Ba2CdSe2F2 (space group P-4m2)
functional: DFT (PBEsol)
effective mass of electrons: 0.29 mₑ